First-principles data

With HSE06, we obtain for the (Zn(Si)–V(Si)) defect complex in diamond cubic Si [Fd-3m] (charge -2, spin 1, about C3v symmetry, nucleus: Si with 4 Si at 2.36 to 2.37 Å, 3.99 Å from the atom with the most spin, mean of 3 alike) (remark: the isotropic part lacks core polarization) a Fermi-contact hyperfine coupling a for silicon-29 of -10.5 MHz and a silicon-29 dipolar hyperfine coupling constant (A∥ − A_iso)/2 of -1.54 MHz.
With HSE06, we obtain for the (V(C)–V(Si)) defect complex in zinc-blende SiC (3C polytype, charge 0, spin 1, about C3v symmetry, nucleus: Si with 4 C at 1.88 to 1.89 Å, 4.72 Å from the atom with the most spin, mean of 3 alike) (remark: the isotropic part lacks core polarization) a Fermi-contact hyperfine coupling a for silicon-29 of 0.86 MHz and a silicon-29 dipolar hyperfine coupling constant (A∥ − A_iso)/2 of -0.08 MHz.